Calculated properties

[HSE06+D3] Ge4 Se9 (space group Pca2₁): calculated direct band gap = 2.22 eV, calculated fundamental gap including spin–orbit effects = 2.18 eV, mass density = 4.67 g/cc, decomposition energy ΔEd (compound minus competing phases) = 14 meV atom⁻¹